DFT results

[DFT-PBEsol] molybdenum rhenium sulfide MoReS4, free-standing 2D crystal, biaxially strained in-plane by +1.6%: work function = 4.49 eV
[DFT-PBEsol] monoclinic W-Mo compound WMo6 (space group C2/m, No. 12), (110) surface, 12.9-Å-thick slab: work function = 4.41 eV